Computed values

1. [SnCl(OH)(H2O)2]⁰(aq), sawhorse structure, 2S + 1 = 1: ωB97M-V/SMD//B3LYP-D4 with 12 explicit outer waters total intrinsic atomic orbital (IAO) charge on the outer waters -0.01 e
2. [B(C6H6O7)(OH)(H2O)]⁰(aq), tetrahedral, singlet, ligand bound by 1 alcohol O and 1 carboxyl O, protonated at carboxyl O ×2; ligand, in any protonation state: citrate: ωB97M-V/SMD//B3LYP-D4 with 12 explicit outer waters total intrinsic atomic orbital (IAO) charge on the outer waters 0.23 e
3. aqueous [Ba(OH)(H2O)7]⁺, dodecahedral, singlet: ωB97M-V/SMD//B3LYP-D4 with 12 explicit outer waters total intrinsic atomic orbital (IAO) charge on the outer waters 0.19 e
4. [Ru(C6H5O2)(H2O)4]2+ cation in aqueous media, octahedral, doublet, ligand bound by 1 phenolic O and 1 phenolic OH, protonated at coordinated phenolic O; ligand, in any protonation state: catecholate: ωB97M-V/SMD//B3LYP-D4 with 12 explicit outer waters total intrinsic atomic orbital (IAO) charge on the outer waters 0.77 e
5. [Ti(H3SiO4)(OH)3(H2O)2]⁰(aq), octahedral, singlet, ligand bound by 1 O, protonated at O ×3; ligand, in any protonation state: silicate: ωB97M-V/SMD//B3LYP-D4 with 12 explicit outer waters total intrinsic atomic orbital (IAO) charge on the outer waters 0.21 e
6. [MoF2(OH)2(H2O)2]⁰(aq), octahedral, spin multiplicity 3: ωB97M-V/SMD//B3LYP-D4 with 12 explicit outer waters total intrinsic atomic orbital (IAO) charge on the outer waters 0.22 e
7. [TiO(HPO4)(H2O)4]⁰(aq), octahedral, singlet, ligand bound by 1 phosphoryl O, protonated at phosphoryl O; ligand, in any protonation state: phosphate: ωB97M-V/SMD//B3LYP-D4 with 12 explicit outer waters total intrinsic atomic orbital (IAO) charge on the outer waters 0.17 e
8. [Ni(CH2N5)2(H2O)4]⁰(aq), octahedral, triplet, ligand bound by 2 ring N; ligand, in any protonation state: 5-aminotetrazolate: ωB97M-V/SMD//B3LYP-D4 with 12 explicit outer waters total intrinsic atomic orbital (IAO) charge on the outer waters -0.15 e
9. aqueous [CrO3F]⁻, tetrahedral, singlet: ωB97M-V/SMD//B3LYP-D4 with 12 explicit outer waters total intrinsic atomic orbital (IAO) charge on the outer waters -0.20 e
10. [Zn(NH3)3(H2O)3]2+ cation in aqueous media, singlet octahedral complex: ωB97M-V/SMD//B3LYP-D4 with 12 explicit outer waters total intrinsic atomic orbital (IAO) charge on the outer waters 0.31 e
11. [In(C2H3N3)(OH)(H2O)4]2+ cation in aqueous media, octahedral, singlet, ligand bound by 1 ring N, protonated at ring N; ligand, in any protonation state: 1,2,4-triazole: ωB97M-V/SMD//B3LYP-D4 with 12 explicit outer waters total intrinsic atomic orbital (IAO) charge on the outer waters 0.49 e
12. [SbF3(H2O)2]⁰(aq), roughly square pyramidal, singlet: ωB97M-V/SMD//B3LYP-D4 with 12 explicit outer waters total intrinsic atomic orbital (IAO) charge on the outer waters 0.18 e
13. aqueous [Si(C2O4)2(H2O)2], octahedral, singlet, ligand bound by 4 carboxyl O; ligand, in any protonation state: oxalate: ωB97M-V/SMD//B3LYP-D4 with 12 explicit outer waters total intrinsic atomic orbital (IAO) charge on the outer waters 0.44 e
14. [Zr(H3SiO4)(OH)3(H2O)2]⁰(aq), octahedral, singlet, ligand bound by 1 O, protonated at O ×3; ligand, in any protonation state: silicate: ωB97M-V/SMD//B3LYP-D4 with 12 explicit outer waters total intrinsic atomic orbital (IAO) charge on the outer waters 0.17 e
15. [Co(NO3)(H2O)5]2+ cation in aqueous media, octahedral, singlet, ligand bound by 1 O; ligand, in any protonation state: nitrate: ωB97M-V/SMD//B3LYP-D4 with 12 explicit outer waters total intrinsic atomic orbital (IAO) charge on the outer waters 0.82 e
16. [VO2F2]⁻ dissolved in water, tetrahedral coordination, spin singlet: ωB97M-V/SMD//B3LYP-D4 with 12 explicit outer waters total intrinsic atomic orbital (IAO) charge on the outer waters -0.25 e
17. [Hf(C4H3O6)(OH)3(H2O)]²⁻(aq), octahedral, singlet, ligand bound by 1 alcohol O and 1 carboxyl O, protonated at alcohol O; ligand, in any protonation state: L-tartrate: ωB97M-V/SMD//B3LYP-D4 with 12 explicit outer waters total intrinsic atomic orbital (IAO) charge on the outer waters -0.58 e
18. [MoOF5(OH)]³⁻(aq), pentagonal bipyramidal, doublet: ωB97M-V/SMD//B3LYP-D4 with 12 explicit outer waters total intrinsic atomic orbital (IAO) charge on the outer waters -0.75 e
19. [Co(SO4)2(H2O)4]²⁻(aq), octahedral, quartet, ligand bound by 2 sulfuryl O; ligand, in any protonation state: sulfate: ωB97M-V/SMD//B3LYP-D4 with 12 explicit outer waters total intrinsic atomic orbital (IAO) charge on the outer waters -0.25 e
20. [Ni(C3H2O4)(OH)(H2O)3]⁻ dissolved in water, octahedral, triplet, ligand bound by 2 carboxyl O; ligand, in any protonation state: malonate: ωB97M-V/SMD//B3LYP-D4 with 12 explicit outer waters total intrinsic atomic orbital (IAO) charge on the outer waters -0.30 e
21. [VCl2(OH)(H2O)3]⁰(aq), octahedral, spin multiplicity 3: ωB97M-V/SMD//B3LYP-D4 with 12 explicit outer waters total intrinsic atomic orbital (IAO) charge on the outer waters 0.30 e
22. aqueous [Ir(NH3)6]³⁺, octahedral, singlet: ωB97M-V/SMD//B3LYP-D4 with 12 explicit outer waters total intrinsic atomic orbital (IAO) charge on the outer waters 0.39 e
23. aqueous [Cu(H2P2O7)(H2O)5], octahedral, doublet, ligand bound by 1 phosphoryl O, protonated at phosphoryl O ×2; ligand, in any protonation state: pyrophosphate: ωB97M-V/SMD//B3LYP-D4 with 12 explicit outer waters total intrinsic atomic orbital (IAO) charge on the outer waters 0.35 e
24. [Fe(H2P2O7)(H2O)4]⁺ in aqueous solution, octahedral, sextet, ligand bound by 2 phosphoryl O, protonated at phosphoryl O ×2; ligand, in any protonation state: pyrophosphate: ωB97M-V/SMD//B3LYP-D4 with 12 explicit outer waters total intrinsic atomic orbital (IAO) charge on the outer waters 0.67 e